1. Ni/Si-terminated NiSi(010) slab with I substituted for one of its top-layer Si atoms, I relaxes to an off-site position, axes chosen so that b < a < c: rev-vdW-DF2 I height above the topmost atoms of the clean surface 1.74 Å, off-center displacement of I 1.91 Å, shortest d(I–Ni) 2.51 Å, net Bader charge of I -0.26 e, Δr_max (host atoms) 0.11 Å
2. substitutional I at the Si site 3.0 Å below the Co/Si-terminated CoSi(100) surface: rev-vdW-DF2 I height above the topmost atoms of the clean surface -2.83 Å, off-center displacement of I 0.16 Å, shortest d(I–Co) 2.38 Å, shortest d(I–Si) 2.81 Å, net Bader charge of I 0.02 e, Δr_max (host atoms) 0.52 Å